DFT results

Compound, System, Functional, Remark, Shortest Mo-O bond distance [Å], Length of the longest molybdenum–oxygen bond [Å], Mo-Mo bond length (min) [Å], max. Mo-Mo bond distance [Å], d(Mo–C_ads) [Å]
Mo(110) surface with a 1/2 ML (2×1) oxygen overlayer in threefold sites, "surface Mo atom (bonded to 2 O and 10 Mo, and to C of the adsorbate; 1.0 Å below the adsorbate-free surface's top heavy atom) beside reacted GaEt3 (split into C4H10Ga (on O) and C2H5 (on Mo)), coverage = 0.89/nm2", r2SCAN+rVV10, other products may be lower, 2.04, 2.21, 2.56, 3.23, 2.43